Calculated properties

Crystal & System & Theory & Remark & Result \\
\hline
adsorbate-free Si(100) with p(2×2) dimer buckling & reaction Ge2H6 → GeH2(GeH3)* + H*, in-plane cell area 1.18 nm², pressure of the gas 10 Pa & transition-state theory on HSE06-D3(BJ)//r2SCAN+rVV10 & r2SCAN+rVV10 missed its lab check on sticking probabilities; a lower path may exist; with estimated vibrations & Arrhenius activation energy of the surface reaction starting from the adsorbed state at 250 °C 0.35 eV; decadic logarithm of the rate coefficient in s⁻¹ for reaction out of the adsorbed state at 250 °C 10.7; log10(k_rev/s⁻¹) at 250 °C -6.0; log10 of the reaction probability at 250 °C 0.0 \\
a-SiO2 (4.1 OH/nm²) & reaction OH* + pyrrole → NC4H4* + H2O, in-plane cell area 1.45 nm², pressure of the gas 10 Pa & transition-state theory on ωB97M-V//r2SCAN+rVV10 & r2SCAN+rVV10 missed its lab check on sticking probabilities; an approximate top, which may be no true saddle; one patch of a glass that a learned potential made; the adsorbed and transition states count from slightly different forms of the surface; the slab has a lower form & Arrhenius activation energy of the surface reaction starting from the adsorbed state at 250 °C 1.68 eV; decadic logarithm of the rate coefficient in s⁻¹ for reaction out of the adsorbed state at 250 °C -4.5 \\
a-TiO2 (4.1 OH/nm²) & reaction O-H* + HfCl4 → O-HfCl3* + HCl at a full inhibitor layer of butanethiol (bound by BuSH + OH* → C4H9S* + H2O; 2.7 per nm²), in-plane cell area 1.46 nm², pressure of the gas 10 Pa & transition-state theory on r2SCAN+rVV10 & not checked against measurements; an unconfirmed saddle; one patch of a glass that a learned potential made; with estimated vibrations & Arrhenius activation energy of the surface reaction starting from the adsorbed state at 250 °C 1.06 eV; log10 of the attempt frequency for reaction from the adsorbed state in s⁻¹ at 250 °C 13.1; decadic logarithm of the rate coefficient in s⁻¹ for reaction out of the adsorbed state at 250 °C 2.9; log10(k_rev/s⁻¹) at 250 °C 12.2; log10 of the reaction probability at 250 °C 0.0 \\
a-Al2O3 (7.2 OH/nm²) & reaction C3H7O* + H2 → iPrOH + H* at a full inhibitor layer of isopropanol (bound by iPrOH + OH* → C3H7O* + H2O; 3.6 per nm²), in-plane cell area 1.11 nm², pressure of the gas 10 Pa & transition-state theory on r2SCAN+rVV10 & this method missed its lab check on layers' densities and losses; one patch of a glass that a learned potential made; the slab has a lower form & Arrhenius activation energy of the surface reaction starting from the adsorbed state at 250 °C 1.62 eV; log10 of the attempt frequency for reaction from the adsorbed state in s⁻¹ at 250 °C 11.7; decadic logarithm of the rate coefficient in s⁻¹ for reaction out of the adsorbed state at 250 °C -3.9; log10(k_rev/s⁻¹) at 250 °C 13.0; Ea for desorption of the gaseous product (Arrhenius, 250 °C) 0.87 eV; base-10 logarithm of the Arrhenius A factor for release of the gaseous product from the surface, in s⁻¹, at 250 °C 18.1 \\
bare W(110) & reaction Ru(tmm)(CO)3 → C7H5O3Ru* + H* (by C-H scission; Ru(tmm)(CO)3 = tricarbonyl(trimethylenemethane)ruthenium) at a full inhibitor layer of butanethiol (bound by BuSH → C4H9* + S* + ½ H2; 2.7 per nm²), 1.48 nm² cell, gas at 10 Pa & transition-state theory on rev-vdW-DF2//r2SCAN+rVV10 & not checked against measurements; an unconfirmed saddle; the inhibitors move aside, over an unknown barrier; with estimated vibrations & Arrhenius activation energy of the surface reaction starting from the adsorbed state at 250 °C 0.85 eV; decadic logarithm of the rate coefficient in s⁻¹ for reaction out of the adsorbed state at 250 °C 2.1; log10(k_rev/s⁻¹) at 250 °C 5.9; log10 of the reaction probability at 250 °C -11.6 \\
β-Si3N4(0001) with 6.0 OH and 6.0 NH per nm² & reaction O-H* + Mo(NtBu)2(NMe2)2 → O-Mo(NtBu)2(NMe2)* + HNMe2 (Mo(NtBu)2(NMe2)2 = bis(tert-butylimido)bis(dimethylamido)molybdenum), 1.50 nm² cell, gas at 10 Pa & transition-state theory on rev-vdW-DF2//r2SCAN+rVV10 & this method missed its lab check on sticking probabilities; a lower path may exist; the saddle may be that of another motion; the slab has a lower form & Arrhenius activation energy of the surface reaction starting from the adsorbed state at 250 °C 0.10 eV; decadic logarithm of the rate coefficient in s⁻¹ for reaction out of the adsorbed state at 250 °C 10.8; log10(k_rev/s⁻¹) at 250 °C 10.4; log10 of the reaction probability at 250 °C -0.9 \\
a-HfO2 (6.7 OH/nm²) & reaction O-H* + Hf(MeCp)2Me2 → O-Hf(MeCp)2Me* + CH4 (Hf(MeCp)2Me2 = dimethylbis(methylcyclopentadienyl)hafnium) at a full inhibitor layer of (dimethylamino)trimethylsilane (bound by SiMe3(NMe2) + H* → SiC3H9* + C2H7N; 2.5 per nm²), in-plane cell area 1.19 nm², pressure of the gas 10 Pa & transition-state theory on r2SCAN+rVV10 & not checked against measurements; a surface atom is drawn up, over an unknown barrier; an unconfirmed saddle; one patch of a glass that a learned potential made; with estimated vibrations & Arrhenius activation energy of the surface reaction starting from the adsorbed state at 250 °C 2.36 eV; log10 of the attempt frequency for reaction from the adsorbed state in s⁻¹ at 250 °C 11.3; decadic logarithm of the rate coefficient in s⁻¹ for reaction out of the adsorbed state at 250 °C -11.4; log10(k_rev/s⁻¹) at 250 °C -15.4; log10 of the reaction probability at 250 °C -23.7 \\
clean Ru(0001) surface & reaction Ru(EtCp)2 → C14H17Ru* + H* (by C-H scission; Ru(EtCp)2 = bis(ethylcyclopentadienyl)ruthenium) at a full inhibitor layer of HCOOH (bound by HCOOH → CHO2* + ½ H2; 7.6 per nm²), less one molecule per cell,, in-plane cell area 1.57 nm², pressure of the gas 10 Pa & transition-state theory on optB88-vdW//r2SCAN+rVV10 & not checked against measurements; an unconfirmed saddle; with estimated vibrations & Arrhenius activation energy of the surface reaction starting from the adsorbed state at 250 °C 1.37 eV; decadic logarithm of the rate coefficient in s⁻¹ for reaction out of the adsorbed state at 250 °C -0.4; log10(k_rev/s⁻¹) at 250 °C 12.7; log10 of the reaction probability at 250 °C -10.3 \\
bare (100) face of TiN & reaction [C2H3O2]* + Hf(NMe2)4 → NMe2* + [C2H3O2]Hf(NMe2)3* (Hf(NMe2)4 = tetrakis(dimethylamido)hafnium) at a full inhibitor layer of acetic acid (bound by AcOH → C2H3O2* + ½ H2; 5.6 per nm²), less one molecule per cell,, in-plane cell area 1.78 nm², pressure of the gas 10 Pa & transition-state theory on rev-vdW-DF2//r2SCAN+rVV10 & not checked against measurements; its electronic state is in doubt; with estimated vibrations & Arrhenius activation energy of the surface reaction starting from the adsorbed state at 250 °C 1.09 eV; decadic logarithm of the rate coefficient in s⁻¹ for reaction out of the adsorbed state at 250 °C -2.7; log₁₀ of the forward reaction rate per surface site (s⁻¹) at 250 °C, back reaction ignored -9.5 \\
Cu2O(100) with 5.6 bridging OH per nm² (a model of copper's native oxide) & reaction O-H* + Mo(NtBu)2(NMe2)2 → O-Mo(NtBu)2(NMe2)* + HNMe2 (Mo(NtBu)2(NMe2)2 = bis(tert-butylimido)bis(dimethylamido)molybdenum), 1.43 nm² cell, gas at 10 Pa & transition-state theory on optB88-vdW//r2SCAN+rVV10 & r2SCAN+rVV10 missed its lab check on sticking probabilities & Arrhenius activation energy of the surface reaction starting from the adsorbed state at 250 °C 0.35 eV; decadic logarithm of the rate coefficient in s⁻¹ for reaction out of the adsorbed state at 250 °C 7.5; log10(k_rev/s⁻¹) at 250 °C 4.7; log10 of the reaction probability at 250 °C -0.9 \\
bare Cu(111) & reaction [C6H6N]* + Hf(MeCp)2Me(OMe) → Me* + [C6H6N]Hf(MeCp)2(OMe) (Hf(MeCp)2Me(OMe) = methoxo(methyl)bis(methylcyclopentadienyl)hafnium) at a full inhibitor layer of aniline (bound by aniline → C6H6N* + ½ H2; 5.4 per nm²), 1.48 nm² cell, gas at 10 Pa & transition-state theory on r2SCAN+rVV10 & not checked against measurements; a surface atom is drawn up, over an unknown barrier; an inhibitor lifts off the surface, over an unknown barrier; from a constrained structure, not a true saddle; its electronic state is in doubt; with estimated vibrations & Arrhenius activation energy of the surface reaction starting from the adsorbed state at 250 °C 2.94 eV; log10 of the attempt frequency for reaction from the adsorbed state in s⁻¹ at 250 °C 11.6; decadic logarithm of the rate coefficient in s⁻¹ for reaction out of the adsorbed state at 250 °C -16.7; log10 of the reaction probability at 250 °C -30.7 \\
native oxide of tungsten, modeled as amorphous WO3 with 4.1 OH per nm² & reaction O-H* + HfCl4 → O-HfCl3* + HCl, in-plane cell area 1.46 nm², pressure of the gas 10 Pa & transition-state theory on rev-vdW-DF2//r2SCAN+rVV10 & this method missed its lab check on sticking probabilities; one patch of a glass that a learned potential made & Arrhenius activation energy of the surface reaction starting from the adsorbed state at 250 °C 0.31 eV; decadic logarithm of the rate coefficient in s⁻¹ for reaction out of the adsorbed state at 250 °C 9.6; log10(k_rev/s⁻¹) at 250 °C 11.0; log10 of the reaction probability at 250 °C 0.0 \\
hydroxylated monoclinic ZrO2(-111), with 4.5 bridging OH per nm² & reaction O-H* + MoO2Cl2 → O-MoO2Cl* + HCl at a full inhibitor layer of acetic acid (bound by AcOH + OH* → C2H3O2* + H2O; 4.5 per nm²), less one molecule per cell,, 1.33 nm² cell, gas at 10 Pa & transition-state theory on optB88-vdW//r2SCAN+rVV10 & not checked against measurements; with estimated vibrations & Arrhenius activation energy of the surface reaction starting from the adsorbed state at 400 °C 1.24 eV; decadic logarithm of the rate coefficient in s⁻¹ for reaction out of the adsorbed state at 400 °C 4.0; log10 of the reaction probability at 400 °C -0.7 \\
a-Ta2O5 (4.7 OH/nm²) & reaction O-H* + HfCl4 → O-HfCl3* + HCl at a full inhibitor layer of acetylacetone (enol) (bound by Hacac + OH* → C5H7O2* + H2O; 3.1 per nm²), less one molecule per cell,, in-plane cell area 1.27 nm², pressure of the gas 10 Pa & transition-state theory on HSE06-D3(BJ)//r2SCAN+rVV10 & not checked against measurements; from a constrained structure, not a true saddle; one patch of a glass that a learned potential made; the slab has a lower form; with estimated vibrations & Arrhenius activation energy of the surface reaction starting from the adsorbed state at 250 °C 0.84 eV; decadic logarithm of the rate coefficient in s⁻¹ for reaction out of the adsorbed state at 250 °C 5.0; log10(k_rev/s⁻¹) at 250 °C 11.6; log10 of the reaction probability at 250 °C 0.0 \\